First-principles data

| compound | space group | theory | result |
|---|---|---|---|
| Zr3NiRhPtAl3 | P-6 | r²SCAN | real dielectric function ε<sub>1</sub>(633 nm) 5.7; imaginary part of the relative permittivity at 633 nm 28 |
| monoclinic CsLiSnAs<sub>2</sub> | C2/m, #12 | HSE | calculated direct band gap 0.77 eV; calculated band gap with SOC 0.72 eV; calculated minimum vertical band gap in the presence of SOC 0.72 eV |
| tetragonal MnNiGe | P4/nmm, #129 | r²SCAN | average volume per atom 13.5 Å^3/atom |
| cubic Y<sub>4</sub>PtIn | F-43m, #216 | r²SCAN | density of states at the Fermi level with spin-orbit coupling 0.83 per eV per atom |